Crystal  Symmetry  System  Method  Result
ZrTiSi2  P21/m  +3% biaxial strain in the (100) plane, other dimensions held  SevenNet-0 (machine-learned potential)  strain energy 27.53 meV/atom; average of the two in-plane principal stresses (tension taken as positive) 8.340 GPa
Hf1 Se6 Sn1 Zr1  P3m1  biaxial ε∥ = -1%, (0001) plane  PBE+D3(BJ)  strain energy 2.177 meV/atom; average of the two in-plane principal stresses (tension taken as positive) -1.397 GPa
MgZnSn2O6  Pm  +1.5% uniaxial strain along [010], other dimensions held  rigid-ion Morse (force field)  strain energy 1.836 meV/atom; uniaxial stress (tension positive) 3.266 GPa
O4 Pb3 Zn1  P4mm  +1% strain along the [100] axis, no transverse cell relaxation  PET-OMAD-S+D3(BJ) (machine-learned potential)  strain energy 0.528 meV/atom; uniaxial stress (tension positive) 0.980 GPa
As2 Ga1 In3 Sb2  Cm  +2.4% (010) biaxial strain, out-of-plane dimension fixed  DFT-LDA  strain energy 12.91 meV/atom; average of the two in-plane principal stresses (tension taken as positive) 2.810 GPa
Au1 In5 Ni2 Pd2  Pm  biaxial ε∥ = -1%, (001) plane  PET-MAD-S 1.6 (machine-learned potential)  strain energy 1.703 meV/atom; average of the two in-plane principal stresses (tension taken as positive) -1.493 GPa
demicheleite-(Cl) (BiSCl)  -  +4.5% strain along the [001] axis, no transverse cell relaxation  PET-OMat-S+D3(BJ) (machine-learned potential)  strain energy 3.568 meV/atom; uniaxial stress (tension positive) 0.810 GPa
wurtzite ZnS  P63mc  biaxial ε∥ = -2.4%, (11-20) plane  PBE+D3  strain energy 8.938 meV/atom; average of the two in-plane principal stresses (tension taken as positive) -2.938 GPa
PtNiGeSi  P21  -2.25% uniaxial strain along [100]  PET-OMat-S (machine-learned potential)  strain energy 2.176 meV/atom; uniaxial stress (tension positive) -2.091 GPa
Cd2 Mo1 O8 W1  P2  -1.2% uniaxial strain parallel to [001]  GGA-PBE  strain energy 0.818 meV/atom; uniaxial stress (tension positive) -1.651 GPa
zinc-blende GaAs  F-43m  +1% biaxial strain in the (001) plane  GGA-PBE  strain energy 1.494 meV/atom; average of the two in-plane principal stresses (tension taken as positive) 0.977 GPa
TaNbRu6  P4/mmm  -1.6% biaxial strain in the (001) plane  PET-MAD-S 1.6 (machine-learned potential)  strain energy 4.267 meV/atom; average of the two in-plane principal stresses (tension taken as positive) -2.944 GPa